First-principles data

* Ag7Cd16InGa8S32 (Cm, monoclinic): r2SCANh cell volume per atom 24 A^3/atom